Simulation summary

bare TiN(100) surface, reaction Ru(EtCp)2 → C14H17Ru* + H* (by C-H scission, on the surface's metal atoms; Ru(EtCp)2 = bis(ethylcyclopentadienyl)ruthenium) at a full inhibitor layer of butanal (bound by butanal → C4H7O* + ½ H2; 5.6 per nm²), 1.78 nm² cell, gas at 10 Pa / transition-state theory on r2SCAN+rVV10 (remark: not checked against measurements; a higher saddle may lie on the way; an unconfirmed saddle; assumes that the H is carried off; with estimated vibrations) / log10 of net reaction events per site per second at 150 °C, disregarding competing reactions: -28.3 / log10 of net reaction events per site per second at 250 °C, disregarding competing reactions: -23.1 / log10 of net reaction events per site per second at 350 °C, disregarding competing reactions: -19.5
AlN(0001), with NH2 on three in four of the top Al atoms and NH3 on the rest, reaction Hacac → C5H7O2* + H* (Hacac = acetylacetone (enol)), 1.00 nm² cell, gas at 10 Pa / transition-state theory on r2SCAN+rVV10 (remark: this method missed its lab check on sticking probabilities; from a constrained structure, not a true saddle; the polar slab has an unscreened field; the product can fall back, so it assumes a further step that takes 1 s; with estimated vibrations) / log10 of net reaction events per site per second at 150 °C, disregarding competing reactions: -6.9 / log10 of net reaction events per site per second at 250 °C, disregarding competing reactions: -8.1 / log10 of net reaction events per site per second at 350 °C, disregarding competing reactions: -8.8 / log10 of net reaction events per site per second at 450 °C, disregarding competing reactions: -9.4
bare Mo(110) slab, reaction MoO2Cl2 → MoO2Cl* + Cl* at a full inhibitor layer of hexanethiol (bound by HexSH → C6H13* + S* + ½ H2; 2.6 per nm²), less one molecule per cell,, 1.54 nm² cell, gas at 10 Pa / transition-state theory on rev-vdW-DF2//r2SCAN+rVV10 (remark: not checked against measurements; an upper limit; with estimated vibrations) / log10 of net reaction events per site per second at 250 °C, disregarding competing reactions: 4.2 / log10 of net reaction events per site per second at 400 °C, disregarding competing reactions: 4.2 / log10 of net reaction events per site per second at 550 °C, disregarding competing reactions: 4.1
amorphous Si3N4 with 4.3 NH2 and 4.3 NH per nm², reaction C3H8Cl2NSi* + H* → C3H9Cl2NSi at a full inhibitor layer of trichloro(propyl)silane (bound by Si(nPr)Cl3 + H* → SiC3H7Cl2* + HCl; 2.6 per nm²), 1.16 nm² cell / transition-state theory on optB88-vdW//r2SCAN+rVV10 (remark: r2SCAN+rVV10 missed its lab check on layers' densities and losses; its edge-sharing tetrahedra may be unusually reactive; one patch of a glass that a learned potential made; other bonds change too; the loss may only thin the layer; the slab has a lower form) / log10 of net reaction events per site per second at 150 °C, disregarding competing reactions: -18.3 / log10 of net reaction events per site per second at 250 °C, disregarding competing reactions: -12.2 / log10 of net reaction events per site per second at 350 °C, disregarding competing reactions: -8.0 / log10 of net reaction events per site per second at 450 °C, disregarding competing reactions: -5.1
bare W(110) slab, reaction TaCl5 → TaCl4* + Cl* at a full inhibitor layer of (dimethylamino)trimethylsilane (bound by SiMe3(NMe2) → SiC5H14N* + ½ H2; 2.0 per nm²), less one molecule per cell,, 1.48 nm² cell, gas at 10 Pa / transition-state theory on rev-vdW-DF2//r2SCAN+rVV10 (remark: not checked against measurements; the product can fall back, so it assumes a further step that takes 1 s; with estimated vibrations) / log10 of net reaction events per site per second at 250 °C, disregarding competing reactions: 2.5 / log10 of net reaction events per site per second at 400 °C, disregarding competing reactions: 1.9 / log10 of net reaction events per site per second at 550 °C, disregarding competing reactions: 1.6
bare Ru(0001) slab, reaction RuCp2 → C10H9Ru* + H* (by C-H scission; RuCp2 = bis(cyclopentadienyl)ruthenium) at a full inhibitor layer of acetylacetone (enol) (bound by Hacac → C5H7O2* + ½ H2; 2.5 per nm²), 1.57 nm² cell, gas at 10 Pa / transition-state theory on r2SCAN+rVV10 (remark: not checked against measurements; assumes that the H is carried off; the inhibitors move aside, over an unknown barrier; with estimated vibrations) / log10 of net reaction events per site per second at 150 °C, disregarding competing reactions: -6.2 / log10 of net reaction events per site per second at 250 °C, disregarding competing reactions: -5.1 / log10 of net reaction events per site per second at 350 °C, disregarding competing reactions: -4.3
amorphous SiO2 with 4.1 OH per nm², reaction O-[C4H12NSi]* + Ru(acac)3 → O-Ru(acac)2* + [C4H12NSi]acac (Ru(acac)3 = tris(acetylacetonato)ruthenium) at a full inhibitor layer of bis(dimethylamino)dimethylsilane (bound by SiMe2(NMe2)2 + H* → SiC4H12N* + C2H7N; 2.1 per nm²), 1.45 nm² cell, gas at 10 Pa / transition-state theory on HSE06-D3(BJ)//r2SCAN+rVV10 (remark: not checked against measurements; a higher saddle may lie on the way; crowded by its periodic images; one patch of a glass that a learned potential made; the slab has a lower form; with estimated vibrations) / log10 of net reaction events per site per second at 150 °C, disregarding competing reactions: -41.1 / log10 of net reaction events per site per second at 250 °C, disregarding competing reactions: -34.2 / log10 of net reaction events per site per second at 350 °C, disregarding competing reactions: -29.5
amorphous Al2O3 with 7.2×10¹⁴ OH/cm², reaction OH* + triazole → C2H2N3* + H2O (triazole = 1,2,4-triazole), 1.11 nm² cell, gas at 10 Pa / transition-state theory on ωB97M-V//r2SCAN+rVV10 (remark: r2SCAN+rVV10 missed its lab check on sticking probabilities; a lower path may exist; includes a surface proton's move; one patch of a glass that a learned potential made; other bonds change too; the slab has a lower form) / log10 of net reaction events per site per second at 150 °C, disregarding competing reactions: -1.3 / log10 of net reaction events per site per second at 250 °C, disregarding competing reactions: 1.8 / log10 of net reaction events per site per second at 350 °C, disregarding competing reactions: 2.0 / log10 of net reaction events per site per second at 450 °C, disregarding competing reactions: 1.6
hydroxylated monoclinic ZrO2(-111) facet bearing 4.5 bridging OH groups per square nanometer, reaction [C5H7O2]* + MoCl5 → Cl* + [C5H7O2]MoCl4* at a full inhibitor layer of acetylacetone (enol) (bound by Hacac + OH* → C5H7O2* + H2O; 3.0 per nm²), less one molecule per cell,, 1.33 nm² cell, gas at 10 Pa / transition-state theory on r2SCAN+rVV10 (remark: not checked against measurements; no saddle was found; other bonds change too; the product can fall back, so it assumes a further step that takes 1 s; the products lie above the transition state; the reference layer relaxed to a lower form; with estimated vibrations) / log10 of net reaction events per site per second at 250 °C, disregarding competing reactions: -14.1 / log10 of net reaction events per site per second at 400 °C, disregarding competing reactions: -14.1 / log10 of net reaction events per site per second at 550 °C, disregarding competing reactions: -14.0
bare C54-TiSi2(001), reaction HfCl4 → HfCl3* + Cl* at a full inhibitor layer of 3-hexyne (bound by hexyne → C6H9* + H*; 2.6 per nm²), 1.57 nm² cell, gas at 10 Pa / transition-state theory on optB88-vdW//r2SCAN+rVV10 (remark: not checked against measurements; an unconfirmed saddle; other bonds change too; the product can fall back, so it assumes a further step that takes 1 s; the slab has a lower form; with estimated vibrations) / log10 of net reaction events per site per second at 150 °C, disregarding competing reactions: -22.7 / log10 of net reaction events per site per second at 250 °C, disregarding competing reactions: -21.0 / log10 of net reaction events per site per second at 350 °C, disregarding competing reactions: -19.8
amorphous TiO2 with 4.1 OH per nm², reaction [C4H9S]* + HfCl4 → Cl* + [C4H9S]HfCl3 at a full inhibitor layer of butanethiol (bound by BuSH + OH* → C4H9S* + H2O; 2.7 per nm²), 1.46 nm² cell, gas at 10 Pa / transition-state theory on HSE06-D3(BJ)//r2SCAN+rVV10 (remark: not checked against measurements; in the adsorbed product the ligand only bridges to the surface; no saddle was found; one patch of a glass that a learned potential made; the product can fall back, so it assumes a further step that takes 1 s; the products lie above the transition state; with estimated vibrations) / log10 of net reaction events per site per second at 150 °C, disregarding competing reactions: -9.3 / log10 of net reaction events per site per second at 250 °C, disregarding competing reactions: -7.1 / log10 of net reaction events per site per second at 350 °C, disregarding competing reactions: -3.0
amorphous HfO2 with 6.7×10¹⁴ OH/cm², reaction PH2(tBu) → C4H10P* + H* (by P-H scission, with the H going to the surface's O; PH2(tBu) = (tert-butyl)phosphine), 1.19 nm² cell, gas at 10 Pa / transition-state theory on HSE06-D3(BJ)//r2SCAN+rVV10 (remark: r2SCAN+rVV10 missed its lab check on sticking probabilities; a by-product's leaving isn't counted; one patch of a glass that a learned potential made; other bonds change too; the product can fall back, so it assumes a further step that takes 1 s) / log10 of net reaction events per site per second at 150 °C, disregarding competing reactions: -10.8 / log10 of net reaction events per site per second at 250 °C, disregarding competing reactions: -10.8 / log10 of net reaction events per site per second at 350 °C, disregarding competing reactions: -11.3 / log10 of net reaction events per site per second at 450 °C, disregarding competing reactions: -11.6
model native oxide of Cu: Cu2O(100), bridging OH coverage 5.6 per nm², reaction HfCl4 → HfCl3* + Cl* at a full inhibitor layer of butanethiol (bound by BuSH + OH* → C4H9S* + H2O; 5.6 per nm²), 1.43 nm² cell, gas at 10 Pa / transition-state theory on rev-vdW-DF2//r2SCAN+rVV10 (remark: not checked against measurements; from a constrained structure, not a true saddle; the final products' energy is unknown; with estimated vibrations) / log10 of net reaction events per site per second at 150 °C, disregarding competing reactions: -46.0 / log10 of net reaction events per site per second at 250 °C, disregarding competing reactions: -37.2 / log10 of net reaction events per site per second at 350 °C, disregarding competing reactions: -31.3
buckled-dimer p(2×2) phase of the clean (100) face of germanium, reaction GeH4 → GeH3* + H*, 1.28 nm² cell, gas at 10 Pa / transition-state theory on HSE06-D3(BJ)//r2SCAN+rVV10 (remark: r2SCAN+rVV10 missed its lab check on sticking probabilities; a by-product's leaving isn't counted; a lower path may exist; the product can fall back, so it assumes a further step that takes 1 s) / log10 of net reaction events per site per second at 150 °C, disregarding competing reactions: -1.0 / log10 of net reaction events per site per second at 250 °C, disregarding competing reactions: -0.5 / log10 of net reaction events per site per second at 350 °C, disregarding competing reactions: -0.1 / log10 of net reaction events per site per second at 450 °C, disregarding competing reactions: -0.5
amorphous InGaZnO4 with 6.9×10¹⁴ OH/cm², reaction C3H9OSi* + H* → C3H10OSi at a full inhibitor layer of (dimethylamino)trimethylsilane (bound by SiMe3(NMe2) + H* → SiC3H9* + C2H7N; 3.4 per nm²), 1.16 nm² cell / transition-state theory on HSE06-D3(BJ)//r2SCAN+rVV10 (remark: r2SCAN+rVV10 missed its lab check on layers' densities and losses; one patch of a glass that a learned potential made; the loss may only thin the layer; the saddle may be that of another motion; the slab has a lower form) / log10 of net reaction events per site per second at 150 °C, disregarding competing reactions: -14.2 / log10 of net reaction events per site per second at 250 °C, disregarding competing reactions: -8.0 / log10 of net reaction events per site per second at 350 °C, disregarding competing reactions: -3.7 / log10 of net reaction events per site per second at 450 °C, disregarding competing reactions: -0.7
bare Pt(111) slab, reaction Si(nPr)(OMe)3 → C6H15O3Si* + H* (by C-H scission; Si(nPr)(OMe)3 = trimethoxy(propyl)silane), 1.07 nm² cell, gas at 10 Pa / transition-state theory on optB88-vdW//r2SCAN+rVV10 (remark: r2SCAN+rVV10 missed its lab check on sticking probabilities; assumes that the H is carried off; its electronic state is in doubt; with estimated vibrations) / log10 of net reaction events per site per second at 150 °C, disregarding competing reactions: 1.9 / log10 of net reaction events per site per second at 250 °C, disregarding competing reactions: 1.0 / log10 of net reaction events per site per second at 350 °C, disregarding competing reactions: 0.3 / log10 of net reaction events per site per second at 450 °C, disregarding competing reactions: -0.1
NH2/OH/NH-terminated amorphous Si2N2O (1.7, 3.4 and 3.4 groups/nm², respectively), reaction O-H* + BCl3 → O-BCl2* + HCl, 1.18 nm² cell, gas at 10 Pa / transition-state theory on rev-vdW-DF2//r2SCAN+rVV10 (remark: this method missed its lab check on sticking probabilities; a lower path may exist; a proton moves first, over the path's highest saddle; includes a surface proton's move; its edge-sharing tetrahedra may be unusually reactive; one patch of a glass that a learned potential made; the adsorbed by-product has given its proton to another atom; the slab has a lower form) / log10 of net reaction events per site per second at 150 °C, disregarding competing reactions: 4.4 / log10 of net reaction events per site per second at 250 °C, disregarding competing reactions: 4.3 / log10 of net reaction events per site per second at 350 °C, disregarding competing reactions: 4.3 / log10 of net reaction events per site per second at 450 °C, disregarding competing reactions: 4.1